orthorhombic ordered Li2Sr0.5Ca0.5SiO4 (Pbcm, #57) by r²SCAN → highest phonon frequency ω_max 1002 cm-1, frequency of the highest longitudinal optical (LO) mode at the Γ point 1002 cm-1, average phonon frequency ⟨ω⟩ 443 cm-1, Debye characteristic temperature from the first moment of the phonon spectrum 850 K, maximum phonon gap 188 cm-1, energy of zero-point lattice vibrations 82.4 meV/atom
NaBr·2H2O (P21/c) by r2SCAN+rVV10 → highest phonon frequency ω_max 3687 cm-1, frequency of the highest longitudinal optical (LO) mode at the Γ point 3687 cm-1, average phonon frequency ⟨ω⟩ 940 cm-1, Debye characteristic temperature from the first moment of the phonon spectrum 1803 K, maximum phonon gap 1838 cm-1, energy of zero-point lattice vibrations 174.8 meV/atom
Y(SeO3)F (P21/c) by r²SCAN → highest phonon frequency ω_max 872 cm-1, frequency of the highest longitudinal optical (LO) mode at the Γ point 872 cm-1, average phonon frequency ⟨ω⟩ 336 cm-1, Debye characteristic temperature from the first moment of the phonon spectrum 645 K, maximum phonon gap 107 cm-1, energy of zero-point lattice vibrations 62.5 meV/atom
orthorhombic CdSmCsTe3 (Cmcm, #63) by r2SCAN+rVV10 → highest phonon frequency ω_max 170 cm-1, frequency of the highest longitudinal optical (LO) mode at the Γ point 170 cm-1, average phonon frequency ⟨ω⟩ 88 cm-1, Debye characteristic temperature from the first moment of the phonon spectrum 169 K, maximum phonon gap 0 cm-1, energy of zero-point lattice vibrations 16.4 meV/atom
hexagonal NdCsS2 (P6_3/mmc, #194) by r2SCAN+rVV10 → highest phonon frequency ω_max 283 cm-1, frequency of the highest longitudinal optical (LO) mode at the Γ point 283 cm-1, average phonon frequency ⟨ω⟩ 147 cm-1, Debye characteristic temperature from the first moment of the phonon spectrum 282 K, maximum phonon gap 22 cm-1, energy of zero-point lattice vibrations 27.3 meV/atom
orthorhombic UO4H2 (Cmce, #64) by r2SCAN+rVV10 → highest phonon frequency ω_max 3562 cm-1, frequency of the highest longitudinal optical (LO) mode at the Γ point 3562 cm-1, average phonon frequency ⟨ω⟩ 735 cm-1, Debye characteristic temperature from the first moment of the phonon spectrum 1410 K, maximum phonon gap 2446 cm-1, energy of zero-point lattice vibrations 136.7 meV/atom
trigonal Zn2CaP2 (P-3m1, #164) by r²SCAN → highest phonon frequency ω_max 342 cm-1, frequency of the highest longitudinal optical (LO) mode at the Γ point 342 cm-1, average phonon frequency ⟨ω⟩ 198 cm-1, Debye characteristic temperature from the first moment of the phonon spectrum 379 K, maximum phonon gap 0 cm-1, energy of zero-point lattice vibrations 36.7 meV/atom
tetragonal SnTiO4 (I4_1md, #109) by r²SCAN → highest phonon frequency ω_max 788 cm-1, average phonon frequency ⟨ω⟩ 379 cm-1, Debye characteristic temperature from the first moment of the phonon spectrum 728 K, maximum phonon gap 25 cm-1, energy of zero-point lattice vibrations 70.5 meV/atom, gravimetric heat capacity at constant volume (298 K) 0.484 J/(g K)
orthorhombic ZnLi2Br4 (Pnma, #62) by r²SCAN → highest phonon frequency ω_max 310 cm-1, frequency of the highest longitudinal optical (LO) mode at the Γ point 310 cm-1, average phonon frequency ⟨ω⟩ 135 cm-1, Debye characteristic temperature from the first moment of the phonon spectrum 258 K, maximum phonon gap 11 cm-1, energy of zero-point lattice vibrations 25.0 meV/atom
2H-Ag by r²SCAN → highest phonon frequency ω_max 163 cm-1, average phonon frequency ⟨ω⟩ 105 cm-1, Debye characteristic temperature from the first moment of the phonon spectrum 202 K, maximum phonon gap 0 cm-1, energy of zero-point lattice vibrations 19.6 meV/atom, gravimetric heat capacity at constant volume (298 K) 0.226 J/(g K); vs lab value: Ag (Fm-3m): Debye temperature 212 K
cubic Sn2Ag3Ge3P6 (I-43m, #217) by r²SCAN → highest phonon frequency ω_max 375 cm-1, frequency of the highest longitudinal optical (LO) mode at the Γ point 375 cm-1, average phonon frequency ⟨ω⟩ 200 cm-1, Debye characteristic temperature from the first moment of the phonon spectrum 384 K, maximum phonon gap 86 cm-1, energy of zero-point lattice vibrations 37.2 meV/atom
orthorhombic Cd3TeS2 (Fdd2, #43) by r2SCAN+rVV10 → highest phonon frequency ω_max 294 cm-1, frequency of the highest longitudinal optical (LO) mode at the Γ point 294 cm-1, average phonon frequency ⟨ω⟩ 149 cm-1, Debye characteristic temperature from the first moment of the phonon spectrum 285 K, maximum phonon gap 76 cm-1, energy of zero-point lattice vibrations 27.6 meV/atom